## NaAlF4 [Cmcm], (110) surface, 7.1 Å film
r2SCAN results
calculated minimum direct energy gap: 7.331 eV

## Mg₃ScZr₂ [C2/m, no. 12], titanium substitutional on zirconium (Ti_{Zr}) (next to 3 Mg, 3 Sc and 6 Zr), 1/12 substitution
MS-B86bl results
mean density of states in a window of roughly ±0.4 eV centred on E_F: 0.904 states/eV per atom

## AgCuGa₂Se₄ [Amm2, no. 38]
PET-MAD-S 1.6 (machine-learned potential) results
heat of formation: -0.53 eV/atom

## MgMnAu2, (110) film, about 9 Å thick
PBEsol results
work function φ: 4.24 eV

## Ti5Mn4Ru [P4/mmm]
r2SCAN results
remark: doubtful
a-axis lattice constant: 3.031 Å
cell parameter along the c axis: 15.14 Å
density: 6.691 g/cc
mean nearest-neighbour distance: 2.614 Å
avg. distance from Ru to its 8 NNs: 2.640 Å

## HfAuIn [Cmcm, no. 63], copper substitutional on gold (Cu_{Au}), 1/10 substitution
PBEsol results
ΔE_sub: 0.87 eV

## CrMnCoSi [F4̄3m, no. 216]
MACE-MPA-0 (machine-learned potential) results
longitudinal sound speed in the polycrystalline material: 6.308 km/s
S-wave velocity of the polycrystalline material: 3.679 km/s
elastic-constant Debye temperature T_D: 543.7 K

## Li₈PtO₆ [R3̄, no. 148], nitrogen substitutional on oxygen (N_{O}), 16.7% N substitution
WC results
calculated energy gap between occupied and unoccupied states: 0.072 eV